| compound | system | theory | remark | ΔH_rxn(298 K) [eV] |
|---|---|---|---|---|
| the reaction 3 IrCl(CO)3(g) + 13/4 Si2H6(g) → Ir3Si5(s) + 3/2 SiCl2(g) + 9 CO(g) + 39/4 H2(g) | - | ωB97M(2) with measured sublimation enthalpies and rev-vdW-DF2's formation energy of the solid | the same calculation in ωB97M-V missed its lab check | -1.05 |
| reaction Ir(acac)(CO)2(g) → Ir(s) + 3/2 C2H2(g) + 4 CO(g) + 2 H2(g) | acac: acetylacetonate | ωB97M-V with measured sublimation enthalpies | this method missed its lab check | 5.99 |
| reaction Ru(CH2CHCHCH2)(PhEt)(g) + 4 CH3OH(g) → Ru(s) + 3 CH3CH2CHCH2(g) + 4 HCHO(g) | PhEt: ethylbenzene | CCSD(T) with measured sublimation enthalpies | - | 1.75 |
| reaction 3 MoO2Br2(g) + 4 SiHCl3(g) + 4 H2(g) → MoSi2(s) + 2 MoOBr3(g) + 2 SiCl4(g) + 4 HCl(g) + 4 H2O(g) | - | ωB97M-V with measured sublimation enthalpies and rev-vdW-DF2's formation energy of the solid | this method missed its lab check | -0.31 |
| reaction Ti(N(CH3)2)4(g) + 3 [Al(CH3)2Cl]2(g) + 5/2 H2(g) → Al3Ti(s) + 3 Al(CH3)Cl2(g) + 4 CH3NCH2(g) + 9 CH4(g) | - | ωB97M-V with measured sublimation enthalpies and rev-vdW-DF2's formation energy of the solid | this method missed its lab check | 3.37 |
| the reaction MoO2Cl2(g) + H2O(g) → Mo(s) + 3/2 O2(g) + 2 HCl(g) | - | ωB97M-V with measured sublimation enthalpies | this method missed its lab check | 6.22 |
| reaction WCl5(g) → W(s) + 5/2 Cl2(g) | - | ωB97M(2) with measured sublimation enthalpies | the same calculation in ωB97M-V missed its lab check | 5.24 |
| reaction RhF6(g) + 3 H2O(g) → Rh(s) + 3/2 O2(g) + 6 HF(g) | - | ωB97M(2) with measured sublimation enthalpies | the same calculation in ωB97M-V missed its lab check | -2.36 |
| reaction Ni(tmeda)Cl2(g) + 2 SiH3CH3(g) → NiSi2(s) + tmeda(g) + C2H2(g) + 4 H2(g) + 2 HCl(g) | tmeda: tetramethylethylenediamine | ωB97M-V with measured sublimation enthalpies and rev-vdW-DF2's formation energy of the solid | this method missed its lab check | 3.56 |
| reaction Rh(C2H4)2Cp(g) + AlCl3(g) + 2 H2(g) → RhAl(s) + CpH(g) + 2 C2H4(g) + 3 HCl(g) | - | ωB97M-V with measured sublimation enthalpies and rev-vdW-DF2's formation energy of the solid | this method missed its lab check | 0.75 |
| reaction 5 Ta((CH3)3CN)(N(CH3)2)3(g) + 29/2 Si2Cl6(g) → Ta5Si3(s) + 5 CH3C(CH2)CH3(g) + 10 CH3NCH2(g) + 26 SiCl2(g) + 10 HCN(g) + 35 HCl(g) | - | CCSD(T) with measured sublimation enthalpies and rev-vdW-DF2's formation energy of the solid | - | 95.25 |
| reaction Ta(CH3)3Cl2(g) + 2 SiCl4(g) + 13/2 H2(g) → TaSi2(s) + 3 CH4(g) + 10 HCl(g) | - | CCSD(T) with measured sublimation enthalpies and rev-vdW-DF2's formation energy of the solid | - | 3.32 |
| reaction 3 Rh(CH2CHCH2)(CO)2(g) + 4 SiH3CH3(g) → Rh3Si4(s) + 13/3 CH3CHCH2(g) + 6 CO(g) + 13/2 H2(g) | - | CCSD(T) with measured sublimation enthalpies and rev-vdW-DF2's formation energy of the solid | - | -3.55 |
| the reaction Ni(tmeda)Cl2(g) + 5/2 AlH(CH3)2(g) → NiAl(s) + 5/6 Al(CH3)3(g) + 2/3 AlCl3(g) + tmeda(g) + 5/2 CH4(g) | tmeda: tetramethylethylenediamine | ωB97M(2) with measured sublimation enthalpies and rev-vdW-DF2's formation energy of the solid | the same calculation in ωB97M-V missed its lab check | -4.41 |
| the reaction Al(CH3CH(CH2)CH3)3(g) + Co(CH2CHCH2)(CO)3(g) → CoAl(s) + 3 CH3C(CH2)CH3(g) + 3/2 C2H2(g) + 3 CO(g) + 5/2 H2(g) | - | ωB97M(2) with measured sublimation enthalpies and rev-vdW-DF2's formation energy of the solid | the same calculation in ωB97M-V missed its lab check | 7.64 |
| reaction Ti(N(CH3)2)2Cl2(g) + 2 SiCl4(g) + 4 H2(g) → TiSi2(s) + 2 CH3NCH2(g) + 10 HCl(g) | - | CCSD(T) with measured sublimation enthalpies and rev-vdW-DF2's formation energy of the solid | - | 9.65 |
| reaction NiCp(NO)(g) + 3 H2(g) → Ni(s) + CpH(g) + NH3(g) + H2O(g) | - | ωB97M-V with measured sublimation enthalpies | this method missed its lab check | -4.60 |
| the reaction 2 CoCp(CO)2(g) + 9 AlH3(N(CH3)3)(g) → Co2Al9(s) + 2 CpH(g) + 9 N(CH3)3(g) + 4 CO(g) + 25/2 H2(g) | - | ωB97M(2) with measured sublimation enthalpies and rev-vdW-DF2's formation energy of the solid | the same calculation in ωB97M-V missed its lab check | 3.82 |
| reaction CoH(PF3)4(g) + 2 SiHCl3(g) → CoSi(s) + SiCl4(g) + 4 PF3(g) + 1/2 H2(g) + 2 HCl(g) | - | ωB97M-V with measured sublimation enthalpies and rev-vdW-DF2's formation energy of the solid | this method missed its lab check | 1.12 |
| the reaction Ru(acac)2(CO)2(g) + SiH4(g) → RuSi(s) + 2 CH3CHO(g) + 2 C2H4(g) + 4 CO(g) + H2(g) | acac: acetylacetonate | ωB97M(2) with measured sublimation enthalpies and rev-vdW-DF2's formation energy of the solid | the same calculation in ωB97M-V missed its lab check | 3.40 |
| reaction 2 Ni(acac)2(g) + SiHCl3(g) + 3 H2(g) → Ni2Si(s) + 4 CH3C(O)CHCCH2(g) + 3 HCl(g) + 4 H2O(g) | acac: acetylacetonate | ωB97M-V with measured sublimation enthalpies and rev-vdW-DF2's formation energy of the solid | this method missed its lab check | 6.47 |
| the reaction Cu(hfac)(vtms)(g) + 3 AlH3(N(CH3)3)(g) → CuAl2(s) + AlH2(hfac)(g) + vtms(g) + 3 N(CH3)3(g) + 7/2 H2(g) | hfac: hexafluoroacetylacetonate, vtms: vinyltrimethylsilane, SiC5H12 | ωB97M-V with measured sublimation enthalpies and rev-vdW-DF2's formation energy of the solid | this method missed its lab check | -1.19 |
| reaction Ti(C6H6)2(g) + 1/2 [Al(N(CH3)2)3]2(g) + 33/2 H2(g) → TiAl(s) + 3 CH3NCH2(g) + 12 CH4(g) | - | ωB97M(2) with measured sublimation enthalpies and rev-vdW-DF2's formation energy of the solid | the same calculation in ωB97M-V missed its lab check | -7.18 |
| reaction 3 Pt(MeCp)(CH3)3(g) + SiHCl3(g) → Pt3Si(s) + 3 cyclo[C(CH2)CHCHCHCH](g) + 2 C2H4(g) + 5 CH4(g) + 3 HCl(g) | - | ωB97M(2) with measured sublimation enthalpies and rev-vdW-DF2's formation energy of the solid | the same calculation in ωB97M-V missed its lab check | -1.00 |
| reaction 2 Ru(C6H6)(chd)(g) + 6 SiH3Cl(g) → Ru2Si3(s) + 2 C6H6(g) + 3 SiCl2(g) + 6 C2H2(g) + 11 H2(g) | chd: 1,3-cyclohexadiene | ωB97M(2) with measured sublimation enthalpies and rev-vdW-DF2's formation energy of the solid | the same calculation in ωB97M-V missed its lab check | 12.71 |
| the reaction 3 MoBr4(g) + 7 SiHCl3(g) + H2(g) → Mo3Si(s) + 6 SiBr2Cl2(g) + 9 HCl(g) | - | ωB97M(2) with measured sublimation enthalpies and rev-vdW-DF2's formation energy of the solid | the same calculation in ωB97M-V missed its lab check | -2.61 |